Computed values

With r²SCAN, we obtain for LiNbTeO<sub>6</sub> (#146) an electron effective mass of 0.69 electron masses.

Calculations on the sodium indium chloride Na<sub>3</sub>InCl<sub>6</sub> (#163) with HSE yield a calculated least direct gap of 5.40 eV and a calculated band gap with spin-orbit coupling of 5.39 eV.

Calculations on the Sc-Pt-Ga compound Sc<sub>2</sub>Pt<sub>2</sub>Ga (#71) with r²SCAN yield a volume of 18.1 Å³ per atom.

With r²SCAN, we obtain for CsReO<sub>2</sub>Cl<sub>4</sub> (#14) an electron density of states mass of 20 m_e, an effective density of conduction states at 300 K of 2.3e+21 per cm³, a distance to the next conduction band of 0.00 eV, a hole mass of 12 m_e, a hole density of states mass of 11 m_e and an effective density of valence states at 300 K of 8.7e+20 per cm³.

Calculations on La2Ni3IrSi4 (P-4m2) with r²SCAN yield a calculated band gap of 0.00 eV.

Calculations on Hf3Te4S2 (P3m1) with r2SCAN+rVV10 yield a mean Bader charge (Hf) of 1.94 e, a mean Bader charge (Te) of -0.86 e and a mean Bader charge (S) of -1.18 e.

Calculations on Mn5PdPt6 (Immm) with r²SCAN yield a field gradient Vzz (Pd) of -2.46 ×10²¹ V/m², a field gradient's asymmetry (Pd) of 0.12, a quadrupole coupling size (Pd) of 39.2 MHz and a highest NQR line (Pd) of 11.7 MHz.

With r²SCAN, we obtain for monoclinic Cr3Se4 (C2/m) a mean Bader basin volume (Cr) of 11.1 Å³ and a mean Bader basin volume (Se) of 26.7 Å³.

Calculations on the lanthanum magnesium chromium nitride LaMg<sub>2</sub>CrN<sub>4</sub> (#31) with r²SCAN yield an effective density of valence states at 300 K of 4.3e+20 per cm³, a distance to the next valence band of its spin of 0.00 eV and a distance to the valence top of the other spin of 1.58 eV.

With r²SCAN, we obtain for ZrPd5Zn (P4/mmm) an interband ε2 (0.5 eV) of 27, an interband ε2 (0.75 eV) of 20, an interband ε2 (1 eV) of 13, an interband ε2 (1.25 eV) of 11, an interband ε2 (1.5 eV) of 10 and an interband ε2 (2 eV) of 19.

Calculations on Ti6CrRh5 (Cmmm) with r²SCAN yield a reflectance (450 nm) of 47 %, a reflectance (550 nm) of 58 %, a reflectance (633 nm) of 60 % and a reflectance (650 nm) of 59 %.

With r²SCAN, we obtain for SrAu11Ga (C2/m) an electrons per atom (filled shells, Au 5d) of 9.8, a band centre from the Fermi level (filled shells, Au 5d) of -4.44 eV, an electrons per atom (filled shells, Ga 4s) of 1.4, a band centre from the Fermi level (filled shells, Ga 4s) of -7.17 eV, an electrons per atom (filled shells, Ga 4p) of 2.6 and a band centre from the Fermi level (filled shells, Ga 4p) of -4.22 eV.

With r²SCAN, we obtain for Ti<sub>4</sub>Ga<sub>2</sub>CO (#164) a colour CIELAB (L*) of 78, a colour CIELAB (a*) of 1, a colour CIELAB (b*) of 7 and a colour CIELAB (C*) of 7.

Calculations on the cesium thallium zinc chloride CsTl<sub>2</sub>ZnCl<sub>5</sub> (#140) with r2SCAN+rVV10 yield a mean Bader charge (Cs) of 0.87 e, a mean Bader charge (Tl) of 0.76 e, a mean Bader charge (Zn) of 1.16 e and a mean Bader charge (Cl) of -0.71 e.

Calculations on the scandium aluminum antimonide Sc<sub>6</sub>AlSb<sub>2</sub> (#189) with r²SCAN yield a plasma frequency of 1.70 eV, a rms Fermi velocity of 1.99 ×10⁵ m/s, a resistivity times mean free path of 38.3 ×10⁻¹⁶ Ω m², a lowest plasma frequency of 1.45 eV, a highest plasma frequency of 2.11 eV and a resistivity times mean free path along best axis of 25.8 ×10⁻¹⁶ Ω m².

Calculations on Sr6Co(CN2)2N3 (P21212) with r²SCAN yield a bulk over shear modulus of 2.23, a longitudinal sound speed of 4.87 km/s, a transverse sound speed of 2.58 km/s, a mean sound speed of 2.89 km/s, a Debye temperature of 332 K and a minimum lattice thermal conductivity of 0.83 W/(m K).